Calculations on the etch step (*N)SiF3 + HF(g) + HF(g) → *NH + HF(g) + SiF4(g) (HF breaking the last Si-N back bond, with a second HF as the proton's relay; once the site has reacted with 2 HF) on β-Si3N4(0001) with a mixed termination of 6.0 NH and 6.0 F per nm² (computational cell spanning 1.50 nm² in the surface plane) with RPBE//r2SCAN+rVV10 (remark: not checked against measurements) yield a total adsorption energy of the two co-adsorbed reactants (negative for exothermic adsorption) of -0.31 eV, a ΔE_rxn with reactants and products at infinite separation of -1.35 eV, an energy of the adsorbed products relative to the separated reactants of -1.28 eV and an energy required to desorb both gaseous products of -0.07 eV.
Calculations on the HfH2F2···SiH3F product complex formed by gas-phase ligand exchange between HfHF3 and SiH4 (calculated as a singlet) with ωB97X-D3(BJ) yield a scissile Hf–F bond distance of 2.34 Å, a Hf-F MBO (bond broken on reaction) of 0.21, a scissile Si–H bond distance of 2.67 Å, a Si-H MBO (bond broken on reaction) of 0.05, a Hf–H distance (bond formed in the reaction) of 1.88 Å and a Hf-H MBO (bond formed on reaction) of 0.90.
With r2SCAN, we obtain for the (Si_Al + Y_Al) complex in wurtzite AlN (space group No. 186) (charge -1, atom: Y with 5 N at 2.16 to 2.94 Å and 1 Si at 2.72 Å, part of the defect) a ground-state Bader charge of Y of 1.85 e.
With HSE06 on r2SCAN geometries, we obtain for a Ga atom (bonded to 4 O; to 5 O without the defect; 3.84 Å from the defect) at interstitial H (charge -1; as a hydroxyl; nearest metals Zn at 2.4 Å, Ga at 2.5 Å, In at 2.6 Å, Zn at 2.7 Å and Zn at 2.7 Å) in amorphous multicomponent oxide with In, Ga and Zn cations in a mole ratio of 1:4:1 (remark: such values missed their lab check; a learned potential made the glass; it may ionize in a larger cell; metals trap two of the electrons, and in HSE06 such forms are almost never as stable as charge +1) a ⁷¹Ga quadrupolar coupling constant C_Q of 22.5 MHz.
With r2SCAN on HSE06 geometries, we obtain for Al on Hf's site next to interstitial Li in monoclinic HfO2 (space group P21/c) (charge +1, spin 1/2, about C1 symmetry, nucleus: O with 3 Hf at 2.09 to 2.17 Å and 1 O at 2.17 Å, 2.17 Å from the atom with the most spin) a ¹⁷O NQCC of -5.99 MHz and a net spin within the atom's Voronoi cell of 0.433 electrons.
Calculations on an antiparallel PbCl2 bilayer built from CdI2-type layers, AbC AcB stacked (site order: bottom to top, uppercase = anion) with r2SCAN+rVV10 (remark: not checked against measurements) yield an E_VBM(K) − E_vac (top side) of -7.585 eV, a wavefunction weight on layer 1 from the bottom at the valence band edge E_v of 2 %, a wavefunction weight on layer 2 from the bottom at the valence band edge E_v of 98 %, a conduction band edge at Γ with respect to the vacuum level above the slab of -4.228 eV, a contribution of layer 1 from the bottom to the conduction band minimum of 89 % and a contribution of layer 2 from the bottom to the conduction band minimum of 11 %.
Calculations on a C atom (in C11H24N3Zr; bonded to 3 H and N; one of 6 alike) of reacted ZrCp(NMe2)3 (turned into C11H24N3Zr (with H from the slab, on O)) on hydroxylated (001) surface of anatase TiO2 with 4.7 terminal OH groups per nm² (surface concentration Γ = 0.78 nm⁻²) with r2SCAN+rVV10 (remark: the real surface's full reconstruction is left out; other products may be lower) yield a distance from C to its nearest bonded H neighbour of 1.09 Å, a longest C-H bond distance of 1.10 Å, a C-N bond distance of 1.44 Å and a vertical offset Δz from the highest non-H atom of the pre-adsorption surface of 2.8 Å.
With HSE06 on r2SCAN geometries, we obtain for an O atom (bonded to 2 Ga; to 3 Ga without the defect; 2.95 Å from the defect) at an O vacancy holding two H (charge +2; as one H on metal and a hydroxyl; the missing O was bonded to 3 Ga; nearest metals Ga at 1.7 Å, Ga at 2.1 Å, Ga at 2.9 Å, Ga at 3.3 Å and Ga at 3.4 Å) in Ga2O3 in the amorphous state (remark: such values missed their lab check; a learned potential made the glass) a ¹⁷O quadrupolar coupling constant C_Q of 5.71 MHz.
Calculations on the aqueous [Sn(NO3)(OH)(H2O)] complex (roughly pyramidal, with the ion at the apex, singlet, ligand bound by 2 O; ligand, in any protonation state: nitrate) with B3LYP-D4/C-PCM with no outer waters yield a shortest Sn–O_lig distance of 2.361 Å, a longest bond length from Sn to the ligand's O of 2.790 Å, a tin–hydroxide bond length of 2.061 Å and a Sn–O(H2O) bond length of 2.351 Å.
With r2SCAN on HSE06 geometries, we obtain for the (Hf_Al + H_i) complex in α-Al2O3 (space group No. 167) (q = -1, S = 1/2, approximately C1 symmetry) a total spin population on the Al atoms of 0.06 electrons, a total spin population on the H atoms of 0.07 electrons, a total spin population on the Hf atoms of 0.57 electrons and a total spin population on the O atoms of 0.30 electrons.
Calculations on a Ga atom (with a share of the trapped electrons; neighbours O at 1.82, 1.88 and 1.94 Å; nearest metal Ga at 2.48 Å; 1.45 Å from the defect) at an O vacancy (charge 0; the missing O was bonded to 3 Ga; nearest metals Ga at 1.5 Å, Ga at 1.5 Å, Ga at 3.4 Å, Ga at 3.7 Å and Ga at 3.7 Å) in amorphous oxide of In and Ga in the atomic ratio 1:5 with r2SCAN (remark: such values missed their lab check; a learned potential made the glass; includes a lasting rearrangement of the glass) yield a ⁷¹Ga quadrupolar coupling constant C_Q of 23.5 MHz and an asymmetry parameter of the nuclear quadrupole interaction of 0.23.
Calculations on an O atom (bonded to 3 In; 3.35 Å from the defect) at interstitial H (charge +1; as a hydroxyl; nearest metals Zn at 2.4 Å, In at 2.6 Å, In at 2.7 Å, In at 3.0 Å and In at 3.1 Å) in amorphous oxide of In and Zn in the atomic ratio 5:1 with HSE06 on r2SCAN geometries (remark: such values missed their lab check; a learned potential made the glass) yield a ¹⁷O quadrupolar coupling constant C_Q of 6.33 MHz.